GaAlIn2PAs3 [Cm, no. 8] | HSE (remark: without LO-TO splitting) | highest optical phonon frequency at Γ: 389 1/cm
Zn6SeTe5 [Pmm2] | Stillinger-Weber (force field) (remark: without LO-TO splitting) | highest optical phonon frequency at Γ: 305 1/cm
CsHTe [P21/m] | r2SCAN+D3(BJ)-ATM (remark: without LO-TO splitting) | highest optical phonon frequency at Γ: 2072 1/cm
SnPb2Mg2S5 [R3m, no. 160], +1.2% strain applied along the [0001] axis | r²SCAN (remark: without LO-TO splitting) | highest optical phonon frequency at Γ: 326 1/cm
AlInO2 [Pna2_1, no. 33] | SevenNet-0 (machine-learned potential) (remark: without LO-TO splitting) | highest optical phonon frequency at Γ: 855 1/cm
orthorhombic GeS [Pnma, no. 62] | DFT-LDA (remark: doubtful: it relaxed to a cell whose proportions differ from the given one's by over 8%; without LO-TO splitting) | highest optical phonon frequency at Γ: 314 1/cm
Y10PN [P2/m, no. 10], +3% equibiaxial strain in (001), other strain components zero | PET-OMat-S (machine-learned potential) (remark: without LO-TO splitting) | highest optical phonon frequency at Γ: 349 1/cm
BaSbAsO6 [P312, no. 149], at 4 GPa | SevenNet-l3i5+D3(BJ) (machine-learned potential) (remark: without LO-TO splitting) | highest optical phonon frequency at Γ: 701 1/cm